Computed values

Task: estimate the DFT (PBEsol) result for a Ge substitutional on Ga (Ge<sub>Ga</sub>) in AgGaNBr (No. 160) (1 out of 7).
Answer: energy of substitution 1.27 eV

Q: What does DFT-LDA give for a (010) slab of PtNiSi<sub>2</sub> (No. 26) (slab thickness = 17.2 Å)?
A: The average nearest-neighbor distance is 2.302 Å, the separation of the film's two opposite outermost atomic planes is 15.94 Å and the minimum interatomic distance is 2.247 Å.